Computed values

Compound & Space group & Case & Method & Remark & Result & experimental value \\
\hline
Al$_2$InGaO$_6$ & R3, no. 146 & neutral vacant oxygen site (3-fold site), 40-atom host supercell, chemical potentials taken from the elemental phases & DFT-PBEsol & doubtful: the cell isn't fully relaxed & formation energy 5.6 eV & - \\
TiSi & Cmmm & (100) surface, 3.6 Å film & DFT-PBE & doubtful & density of states N(E) averaged over approximately E$_F$ ± 0.2 eV 1.085 states/eV per atom & - \\
GeBiSbTe4 & R3m & sheet, 2 layers & rVV10 & doubtful & E$_{vac}$ − E$_F$ 4.4 eV & - \\
LiSbO$_2$ & P4mm, no. 99 & sheet, 1 ML & rev-vdW-DF2 & - & ΔE$_f$ -1.6 eV/atom & - \\
TiSnO$_4$ & I-4m2, no. 119 & gallium on the tin site, 1 in every 5 substituted & DFT (LDA) & - & a-axis lattice constant 3.783 Å; length of lattice vector c 10.23 Å; average distance from the impurity site to the 6 nearest atoms 2.042 Å; volume change per atom -1.633 % & - \\
ordered CrSe$_{0.5}$Te$_{0.5}$ & P4mm, no. 99 & sheet, 2L & rev-vdW-DF2 & doubtful & E$_{vac}$ − E$_F$ 4.0 eV & - \\
ordered Hf$_{0.5}$Zr$_{0.5}$C & R-3m, no. 166 & - & PET-OMat-S (machine-learned potential) & - & ΔE$_f$ -1.0 eV/atom & - \\
LaY3Se4 & Pm-3m & Sr substituting for La, 1 in 4 & PET-OMat-S (machine-learned potential) & - & substitutional energy 0.1 eV & - \\
CsKPt$_4$Se$_6$ & R3m, no. 160 & - & DFT-PBEsol & doubtful & length of lattice vector c 20.14 Å & - \\
ordered Hf$_{0.5}$Ti$_{0.5}$N & P4/mmm, no. 123 & (110) slab, film thickness 8.8 Å & DFT-PBEsol & - & surface formation energy 1.6 J/m² & - \\
dititanium oxide (Ti$_2$O) & - & (10-11) film, film thickness ~11 Å & DFT (LDA) & - & E$_{vac}$ − E$_F$ 3.8 eV & - \\
ordered ZnS$_{0.5}$Se$_{0.5}$ & P3m1, no. 156 & (11-20) slab, film thickness 5.9 Å & PBE+D3(BJ) & doubtful: it includes the strain energy of another functional's geometry & surface formation energy 0.6 J/m² & - \\
Nb3CN2 & P-6m2 & - & DFT-PBE & - & single-crystal elastic constant C33 759.8 GPa; single-crystal elastic constant C44 156.1 GPa; polycrystalline Poisson's ratio ν (Hill average) 0.245; longitudinal wave speed c$_L$ in a polycrystal 8.250 km s⁻¹; aggregate shear-wave velocity V$_S$ 4.795 km s⁻¹; θ$_D$ from elastic constants 709.3 K & - \\
cobalt ditelluride (CoTe$_2$) & P-3m1, no. 164 & sheet, 1 ML & DFT (LDA) & - & density of states N(E) averaged over approximately E$_F$ ± 0.2 eV 0.652 states/eV per atom & - \\
HAlO$_2$ & Cmc2$_1$, no. 36 & silicon on the aluminum site, biaxial ε$_∥$ = +0.8% on (010), 12.5% Si & PBE+D3(BJ) & - & a-axis lattice constant 2.898 Å; lattice constant b 12.29 Å; length of lattice vector c 3.750 Å; average distance from the impurity site to the 6 nearest atoms 1.844 Å; volume change per atom 3.119 % & - \\
AgInI$_4$ & P2/m, no. 10 & - & PBE+D3(BJ) & - & ΔE$_f$ -0.7 eV/atom & - \\
Rh$_3$Te$_2$ & Cmcm, no. 63 & bromine on the tellurium site (7-fold site), Br doping level: 12.5% & DFT-PBEsol & - & a-axis lattice constant 3.700 Å; lattice constant b 12.29 Å; length of lattice vector c 7.728 Å; average distance from the impurity site to the 7 nearest atoms 2.662 Å; volume change per atom -0.347 % & - \\
C40 tantalum disilicide & - & (0001) slab, film thickness 6.6 Å & DFT-PBE & - & density of states N(E) averaged over approximately E$_F$ ± 0.2 eV 0.824 states/eV per atom & - \\
AgAlSSe & Cc, no. 9 & - & DFT-PBE & - & cell volume per atom 23 Å³/atom & - \\
Al6As2PSb3 & Cm & (010) surface, 18.7 Å film & DFT-PBEsol & - & average nearest-neighbor distance 2.477 Å; film thickness measured between the outermost atomic centers 17.64 Å; closest atom–atom distance 2.382 Å & - \\
ZrGa$_3$ & I4/mmm, no. 139 & (100) slab, film thickness 7.7 Å & DFT (LDA) & - & density of states N(E) averaged over approximately E$_F$ ± 0.2 eV 0.671 states/eV per atom & - \\
ordered InP$_{0.75}$As$_{0.25}$ & R3m, no. 160 & neutral antisite arsenic on the indium sublattice (site 2 of 4), +1% biaxial strain in the (0001) plane (cubic {111}), 32-atom supercell, referenced to the pure elements & DFT-PBEsol & - & formation energy 1.8 eV & - \\
Ga$_4$AlP$_3$Sb$_2$ & Cm, no. 8 & - & revPBE+D3(BJ) & doubtful: it includes the strain energy of another functional's geometry & ΔE$_f$ -0.2 eV/atom & - \\
gallium arsenide (GaAs) & - & - & DFT-HSE06 & - & calculated electronic band gap 1.0 eV & band gap = 1.4 eV (300 K) \\